Q: What does r²SCAN+rVV10 give for a full inhibitor layer of C6H6 (bound by C6H6 → C6H5* + ½ H2) on bare W(110) (1.48 nm² cell, 2.7 molecules per nm²)?
A: The widest pinhole diameter upon removal of the most weakly adsorbed molecule is 5.2 Å, the vdW surface coverage fraction is 0.86, the largest gap diameter is 1.7 Å and the mean vertical distance from the surface to the molecules' topmost atoms is 2.9 Å.

Task: estimate the DFT-PBEsol result for the band of the S-C stretch of CH2 bonded to C and S (mixed with the rock of CH3 bonded to C; skeletal bend at Hf bonded to six O and S; one mode per cell) at the reacting site after the step OH* + EtSH → SEt* + H2O on hydroxylated m-HfO2(-111) surface (OH coverage: 2.3 nm⁻² terminal, 2.3 nm⁻² bridging) (lateral cell size 1.3 nm²) (remark: such values missed their lab check in r2SCAN+rVV10; the product may have lower forms).
Answer: harmonic frequency 659 cm-1

Q: What does r²SCAN+rVV10 give for the 12-formula-unit anatase TiO2 cell containing 1 Ca_Ti and 1 oxygen vacancy (V_O) (lowest-energy configuration found, zero stress, space group Cm, ideal anatase axes with a ≤ b) (remark: not checked against measurements)?
A: The a-axis lattice constant is 3.764 Å, the cell parameter along the b axis is 3.775 Å, the lattice parameter c is 9.912 Å, the unit-cell volume per formula unit (V/Z) is 35.21 Å3 and the maximum deviation of the cell angles from 90° is 0.3 deg.

Task: estimate the r²SCAN+rVV10 result for the reaction SiH2* → SiH* + H* (decomposition of an adsorbed fragment; the group's H moves to a surface Ge atom that is bonded to its site) bridging neighbouring atoms of two dimers in one row (Ge and Ge) on otherwise clean germanium(001)-2×1, strained by −1.5% in-plane (2.48 nm² slab cell).
Answer: transition-state interatomic distance of the H–Ge bond made in the reaction 1.67 Å, TS bond length of the Si–H bond that is cleaved 2.07 Å and lower bound on the size of the imaginary frequency along the reaction coordinate at the TS 547 cm-1

Task: estimate the r²SCAN with HSE06 band edges result for As in an interstitial position (As_i) in indium gallium zinc oxide [R3m, #160] (under the most favourable growth conditions for the dopant, Δμ_As = 0 eV relative to the elemental phase) (remark: a lower state may be missing; an unsure finite-size correction; not checked against measurements).
Answer: E_form at the VBM (q = +3) -2.81 eV and formation energy ΔE_f with the Fermi level at the center of the bandgap 1.73 eV

Q: What does DFT (r2SCAN) give for an O atom (bonded to 2 In, 1 Ga and 1 Zn; 3.73 Å from the defect) at an O vacancy holding two H (charge 0; as two H on metals; the missing O was bonded to 3 In; nearest metals In at 2.0 Å, In at 2.2 Å, In at 2.3 Å, Ga at 3.0 Å and Zn at 3.1 Å) in amorphous mixed oxide of indium, gallium and zinc in the atomic proportions 4:2:3 (remark: such values missed their lab check; a learned potential made the glass)?
A: The ¹⁷O C_Q is -2.82 MHz and the electric field gradient asymmetry parameter is 0.85.

Task: estimate the HSE06 (partly with r²SCAN force constants) + T-matrix and Boltzmann transport result for an Au substitutional (Au_C) in carbon [Fd-3m, #227] (neutral defect with 3 unpaired electrons, concentration 1 × 10²⁰ cm⁻³) (remark: the same calculation in r2SCAN missed its lab check; leaves out scattering by the defect's spin or reorientation; from a small supercell, whose images affect the defect strongly).
Answer: k_L (T = 200 K) 524 W m⁻¹ K⁻¹, k_L (T = 400 K) 485 W m⁻¹ K⁻¹ and k_L (T = 600 K) 443 W m⁻¹ K⁻¹

Q: What does r²SCAN+rVV10//rev-vdW-DF2 give for the reaction Zn(Me-amd)* → Zn* + Me-amd* on Rh(111) (Me-amd: N,N'-dimethylacetamidinate) (remark: this method puts whole depositions too far uphill; the slab's lower magnetic state isn't used)?
A: The reaction energy relative to isolated adsorbed species, without coadsorbate interactions is -0.16 eV.

Task: estimate the DFT (r2SCAN) result for substitutional C on the Si site with added H near the SiO2/4H-SiC{0001} interface (5.8 Å into the 4H-SiC from its (0001) silicon-face interface with SiO2 (interface 1)) (remark: one site in one model; not checked against measurements).
Answer: binding energy with respect to free atomic hydrogen for a Fermi level at the 4H-SiC conduction-band edge (positive means favourable) 2.25 eV

Q: What does RPBE ΔSCF on r²SCAN+rVV10 geometries give for a C atom (in C3H9Si; bonded to 3 H and Si, and to Mo of the surface; one of 2 alike) of reacted SiMe3Cl (split into C3H9Si (on Mo) and Cl (on Mo)) on bare Mo(110) slab (adsorption density 0.89 nm⁻²) (remark: not checked against measurements; other products may be lower)?
A: The C 1s core-electron binding energy shift (ΔCEBE) from C attached to 3 H and one Si in an isolated Si(CH3)3Cl molecule after adding the work function of the surface without adsorbate is -1.68 eV.

Q: What does DFT (r2SCAN) give for an O atom (bonded to 1 In, 1 Ga and 1 Zn; 3.15 Å from the defect) at an O vacancy holding two H (charge +2; as one H on metal and a hydroxyl; the missing O was bonded to 2 In and 2 Zn; nearest metals In at 2.0 Å, Zn at 2.2 Å, In at 2.4 Å, Zn at 2.7 Å and Zn at 3.1 Å) in amorphous mixed oxide of indium, gallium and zinc in the atomic proportions 3:1:1 (remark: such values missed their lab check; a learned potential made the glass)?
A: The ¹⁷O C_Q is 4.07 MHz and the electric field gradient asymmetry parameter is 0.60.

Q: What does transition-state theory on optB88-vdW//r²SCAN+rVV10 give for (dimethylamino)trimethylsilane adsorbed on Si-H-terminated α-cristobalite SiO2(101) (4.9 groups/nm²) (surface cell area 1.63 nm², p = 10 Pa) (remark: not checked against measurements)?
A: The base-10 logarithm of the equilibrium fractional coverage of the intact adsorbate at 250 °C, without reactions is -8.1.

Task: estimate the DD-PBE0 result for the O-site N dopant in amorphous InGaZnO (In/Ga/Zn = 2/1/1) (O site originally coordinated by Ga (1.84 Å), Zn (1.86 Å) and In (2.14 Å)) (remark: a learned potential made the glass; not checked against measurements, and a related check on crystals missed; one site in one model; includes a lasting rearrangement of the glass).
Answer: charge-state transition level (+1/-1) under the CBM 0.86 eV and charge-state transition level (+1/-1) referenced to the VBM 2.39 eV

Q: What does ωB97M-V//ωB97X-D3(BJ) give for the WCl5 + H⁺ + 2e⁻ channel in the electron ionization of gas-phase WHCl5 (remark: not checked against measurements)?
A: The thermochemical onset at 0 K is 14.69 eV.

Task: estimate the harmonic transition-state theory on RPBE//rev-vdW-DF2 result for SiCl3CH2CHCH2* ⟶ SiCl2CH2CHCH2* + Cl* at the Si-terminated (011) facet of PtSi (lattice constants b < a < c).
Answer: log10(k_f/s⁻¹) at 200 °C 1.0, log10(k_f/s⁻¹) at 300 °C 3.1, log10(k_f/s⁻¹) at 400 °C 4.5, lg(k_rev/s⁻¹) at 300 °C, site-normalised, unit coverages -2.5 and log10 of the reactive sticking probability at 300 °C -10.4

Q: What does DFT (r2SCAN) give for polar orthorhombic HfO2 whose cation sites are 6.25% Y and 6.25% Sc, with 3.12% of the O sites vacant to compensate (zero stress, one Hf28Y2Sc2O62 special quasirandom structure (SQS)) (remark: not checked against measurements)?
A: The Hill bulk modulus, B_H is 211 GPa and the isotropic aggregate shear modulus, (G_V + G_R)/2 is 100 GPa.